DFT results

| Compound | Case | Functional | Remark | Result |
|---|---|---|---|---|
| 2×1-reconstructed Si(001) with rebonded SB steps and no spectator adsorbates | reaction H* + H* → H2(g) (recombinative desorption) at the two atoms of the upper terrace's last dimer (Si-H and Si-H), 4.73 nm² cell | r2SCAN+rVV10 | the steps were kept buckled, though a level form with spins is lower in some methods | zero-point correction to the activation barrier -0.11 eV |
| hydroxylated α-cristobalite SiO2(101) (4.9 OH/nm², single silanols) | etch step (*O)3Si(OCH3) + HF(g) → (*O)2SiF(OCH3) + *OH (HF breaking the Si-O back bond), 1.63 nm² cell | r2SCAN+rVV10 | - | zero-point correction to the activation barrier (from the adsorbed state) -0.06 eV; zero-point correction to the transition-state energy (relative to the separated reactants) 0.02 eV; zero-point correction to the adsorption energy before reaction 0.08 eV; zero-point correction to the reaction energy (from the separated reactants to the product) 0.10 eV |